| Compound | Space group | System | Theory | Remark | Result |
|---|---|---|---|---|---|
| SrGa2Te4 | I422 | p-type conduction | HSE06 with spin–orbit coupling | - | highest power factor over relaxation time (300 K) 5.6 ×10¹⁰ W/(m K² s); highest power factor over relaxation time (600 K) 17 ×10¹⁰ W/(m K² s); highest power factor over relaxation time (900 K) 30 ×10¹⁰ W/(m K² s) |
| CoP2 | P21/c | holes | HSE06 with spin–orbit coupling | - | highest power factor over relaxation time (with a coefficient of at least 100 microvolt per K, 300 K) 19 ×10¹⁰ W/(m K² s) |
| CuI | P-3m1 | electron carriers | HSE06 with spin–orbit coupling | - | highest power factor over relaxation time (with a coefficient of at least 100 microvolt per K, 600 K) 5.8 ×10¹⁰ W/(m K² s) |
| BaCa(O2)2 | P-1 | electron carriers | HSE06 with spin–orbit coupling | - | highest power factor over relaxation time (with a coefficient of at least 100 microvolt per K, 600 K) 16 ×10¹⁰ W/(m K² s) |
| Li2ZnGeO4 | Pmn21 | holes | HSE06 with spin–orbit coupling | - | highest power factor over relaxation time (300 K) 18 ×10¹⁰ W/(m K² s); highest power factor over relaxation time (600 K) 31 ×10¹⁰ W/(m K² s); highest power factor over relaxation time (900 K) 32 ×10¹⁰ W/(m K² s) |
| PrBi2O4Cl | P4/mmm | p-type conduction | r²SCAN with spin–orbit coupling | - | highest power factor over relaxation time (300 K) 14 ×10¹⁰ W/(m K² s); highest power factor over relaxation time (600 K) 37 ×10¹⁰ W/(m K² s); highest power factor over relaxation time (900 K) 51 ×10¹⁰ W/(m K² s) |
| La2AuP2O | C2/m | p-type conduction | r²SCAN with spin–orbit coupling | The undoped crystal's own electrons and holes change the coefficient by 10 μV/K or more up to 10¹⁹ per cm³ at 300 K, up to 10²⁰ at 600 K and up to 10²⁰ at 900 K, and the second set's often at heavier doping and lower temperature too. Those values, of which some even have their sign reversed, hang on the gap, and on giving electrons and holes the same relaxation time. r2SCAN usually makes a gap too narrow. HSE06 gives these bands a gap of 0.18 eV | highest power factor over relaxation time (300 K) 5.8 ×10¹⁰ W/(m K² s); highest power factor over relaxation time (600 K) 11 ×10¹⁰ W/(m K² s); highest power factor over relaxation time (900 K) 13 ×10¹⁰ W/(m K² s) |
| sanbornite (BaSi2O5) | - | electron carriers | r²SCAN with spin–orbit coupling | - | highest power factor over relaxation time (300 K) 2.9 ×10¹⁰ W/(m K² s); highest power factor over relaxation time (600 K) 8.4 ×10¹⁰ W/(m K² s); highest power factor over relaxation time (900 K) 15 ×10¹⁰ W/(m K² s) |
| Zn2NBr | Pna2_1 | p-type conduction | r²SCAN with spin–orbit coupling | - | highest power factor over relaxation time (300 K) 22 ×10¹⁰ W/(m K² s); highest power factor over relaxation time (600 K) 48 ×10¹⁰ W/(m K² s); highest power factor over relaxation time (900 K) 62 ×10¹⁰ W/(m K² s) |
| Tl6TeO12 | R-3 | electrons | HSE06 with spin–orbit coupling | - | highest power factor over relaxation time (300 K) 1.5 ×10¹⁰ W/(m K² s); highest power factor over relaxation time (600 K) 4.2 ×10¹⁰ W/(m K² s); highest power factor over relaxation time (900 K) 7.7 ×10¹⁰ W/(m K² s) |
| WSeS | P-6m2 | electron carriers | r²SCAN with spin–orbit coupling | The undoped crystal's own electrons and holes change the coefficient by 10 μV/K or more up to 10¹⁹ per cm³ at 900 K, and the second set's often at heavier doping and lower temperature too. Those values hang on the gap, and on giving electrons and holes the same relaxation time. r2SCAN usually makes a gap too narrow. HSE06 gives these bands a gap of 0.98 eV | highest power factor over relaxation time (with a coefficient of at least 100 microvolt per K, 600 K) 18 ×10¹⁰ W/(m K² s) |
| ZrOsSi | Pnma | electron carriers | HSE06 with spin–orbit coupling | - | highest power factor over relaxation time (300 K) 33 ×10¹⁰ W/(m K² s); highest power factor over relaxation time (600 K) 73 ×10¹⁰ W/(m K² s); highest power factor over relaxation time (900 K) 89 ×10¹⁰ W/(m K² s) |
| CuIn3P2Te2 | P-4m2 | p-type conduction | HSE06 with spin–orbit coupling | - | highest power factor over relaxation time (with a coefficient of at least 100 microvolt per K, 300 K) 3.9 ×10¹⁰ W/(m K² s); highest power factor over relaxation time (with a coefficient of at least 100 microvolt per K, 600 K) 19 ×10¹⁰ W/(m K² s) |
| Ca7NbSi2N9 | P2_1/m | electron carriers | r²SCAN with spin–orbit coupling | - | highest power factor over relaxation time (300 K) 5.0 ×10¹⁰ W/(m K² s); highest power factor over relaxation time (600 K) 12 ×10¹⁰ W/(m K² s); highest power factor over relaxation time (900 K) 18 ×10¹⁰ W/(m K² s) |
| CdSnSbAs | I2_12_12_1 | electron carriers | r²SCAN with spin–orbit coupling | The undoped crystal's own electrons and holes change the coefficient by 10 μV/K or more up to 10¹⁸ per cm³ at 300 K, up to 10¹⁹ at 600 K and up to 10¹⁹ at 900 K, and the second set's often at heavier doping and lower temperature too. Those values hang on the gap, and on giving electrons and holes the same relaxation time. r2SCAN usually makes a gap too narrow. HSE06 gives these bands a gap of 0.01 eV | highest power factor over relaxation time (with a coefficient of at least 100 microvolt per K, 600 K) 12 ×10¹⁰ W/(m K² s) |
| AgCuTiTe3 | C2/m | holes | HSE06 with spin–orbit coupling | - | highest power factor over relaxation time (300 K) 9.4 ×10¹⁰ W/(m K² s); highest power factor over relaxation time (600 K) 19 ×10¹⁰ W/(m K² s); highest power factor over relaxation time (900 K) 29 ×10¹⁰ W/(m K² s) |